Calculated properties

[r2SCAN and r2SCAN+rVV10] In4Se3 (space group Pnnm): static dielectric constant = 27.3
[r2SCAN and HSE06] BaCu(SO4)2 (space group P-1): static dielectric constant = 7.8
[r2SCAN] La2SiO4Se (space group Pbcm): static dielectric constant = 25.4
[r2SCAN and r2SCAN+rVV10] Sc2Te3 (scandium(III) telluride) (space group R-3): static dielectric constant = 22.9
[r2SCAN] YPS (space group Pnma): static dielectric constant = 18.0
[r2SCAN+U and HSE06] Zn2MnTaO6 (space group P1): static dielectric constant = 25.9
[r2SCAN+U and HSE06] Rb2NaMnF6 (space group I4/mmm): static dielectric constant = 6.0
[r2SCAN and r2SCAN+rVV10] CsSmCdSe3 (space group Cmcm): static dielectric constant = 11.5
[r2SCAN] PdO2 (space group Pnnm): static dielectric constant = 22.9
[r2SCAN and r2SCAN+rVV10] Ba2GaSbS5 (space group Pnma): static dielectric constant = 12.0
[r2SCAN+rVV10 and HSE06] EuIBr (space group Pnma): static dielectric constant = 10.2
[r2SCAN] ordered Hf0.75Ti0.25O2 (space group I-42m): static dielectric constant = 42.9